With transition-state theory on HSE06-D3(BJ)//r2SCAN+rVV10, we obtain for the etch step (*O)3Si(OH) + HF(g) + H2O(g) → (*O)3SiF + H2O(g) + H2O(g) (HF replacing OH, with H2O as the proton's relay) on a-SiO2 with a free-OH surface coverage of 1.4 groups/nm² (surface Si with pre-reaction bonds to O of 1.62, 1.63, 1.65 and 1.66 Å, of which the 1.62 Å one breaks, lateral cell area 1.45 nm²) (remark: r2SCAN+rVV10 missed its lab check on barriers; one patch of a glass that a learned potential made; one site of one small amorphous model; the products lie above the transition state; the surface is metastable, as it has a lower form) a log₁₀[k(25 °C)/s⁻¹] for reaction from the adsorbed complex of -1.0, a log₁₀[k(250 °C)/s⁻¹] for reaction from the adsorbed complex of 4.2 and a log₁₀[k(600 °C)/s⁻¹] for reaction from the adsorbed complex of 7.0.

With transition-state theory on r2SCAN+rVV10, we obtain for the reaction N-WF3(NH2)2* + NH3 → N-WF2(NH2)3* + HF (co-reactant's ligand exchange; following N-H* + WF6 → N-WF5* + HF and then N-WF5* + NH3 → N-WF4(NH2)* + HF and then N-WF4(NH2)* + NH3 → N-WF3(NH2)2* + HF; the grafted W is bonded to one N of the surface; one surface proton has also moved) on β-Si3N4(0001) with 6.0 NH2 and 6.0 NH per nm² (1.50 nm² cell) (remark: this method missed its lab check on barriers; a higher saddle may lie on the way; other bonds change too; the products lie above the transition state) a log10(k_f/s⁻¹) at 100 °C starting from the adsorbed pre-reaction complex of 2.5, a log10(k_f/s⁻¹) at 200 °C starting from the adsorbed pre-reaction complex of 5.1, a log10(k_f/s⁻¹) at 300 °C starting from the adsorbed pre-reaction complex of 6.9 and a log10(k_f/s⁻¹) at 400 °C starting from the adsorbed pre-reaction complex of 8.1.